{"compound": "YAlN2", "space_group": "P4/mmm", "system": "on the lattice of ScAlN2", "method": "HSE03", "remark": "doubtful: the step to a band edge, which was taken from another method's bands, may not hold here", "calculated smallest direct gap [eV]": 1.216}
{"compound": "cubic strontium copper tungstate", "space_group": "Fm-3m, no. 225", "method": "PBE", "remark": "doubtful: it includes the strain energy of another functional's geometry", "formation energy [eV atom⁻¹]": -2.2}
{"compound": "tetragonal Pb1 Se1 Sn1 Te1", "space_group": "P4/mmm, no. 123", "system": "at p = 3 GPa", "method": "PBE", "calculated electronic band gap [eV]": 0.0}
{"compound": "trigonal Br2 N1 Na4 P1", "space_group": "P3m1, no. 156", "method": "PET-MAD-S 1.6 (machine-learned potential)", "formation energy [eV atom⁻¹]": -1.0}
{"compound": "monoclinic O4 Si1 Sn1", "space_group": "P21, no. 4", "method": "optB86b-vdW", "remark": "doubtful", "hole effective mass (harmonic mean over directions) [m₀]": 5.091}
{"compound": "1T-hafnium disulfide", "method": "rev-vdW-DF2", "atomic volume [A^3/atom]": 22}
{"compound": "monoclinic Pb4 Se1 Te5 Zn2", "space_group": "Pm, no. 6", "system": "uniaxial strain ∥ [100]: +1%", "method": "PET-OMat-S (machine-learned potential)", "atomic volume [A^3/atom]": 35}
{"compound": "orthorhombic lithium titanium tungsten oxide LiTiWO5", "space_group": "Amm2, no. 38", "system": "uniaxial strain ∥ [001]: -1.5%", "method": "PBEsol", "strain energy Es [meV atom⁻¹]": 1.198, "σ (uniaxial, tension positive) [GPa]": -1.752}
{"compound": "karrooite (MgTi2O5)", "space_group": "Cmcm", "system": "+4.5% shear strain between [010] and [001]", "method": "PBEsol", "strain energy Es [meV atom⁻¹]": 5.679, "shear stress [GPa]": 3.567}
{"compound": "Mo3 S4 Te2", "system": "ultrathin sheet, uniaxial ε = -1.6% along the shortest lattice translation", "method": "PBE0@PBE", "remark": "doubtful", "ionization potential [eV]": 5.4}
{"compound": "orthorhombic Ti-Nb-Mo compound TiNbMo2", "space_group": "Imm2, no. 44", "system": "under biaxial strain of +2.4% in the (001) plane", "method": "PET-OMat-S (machine-learned potential)", "atomic volume [A^3/atom]": 17}
{"compound": "2H-silicon carbide", "space_group": "P63mc, no. 186", "system": "uniaxial strain ∥ [11-20]: -0.75%", "measured": "unstrained SiC (2H, P63mc): band gap 3.33 eV (indirect, exciton gap)", "method": "GW (G0W0 from PBEsol)", "calculated electronic band gap [eV]": 3.1}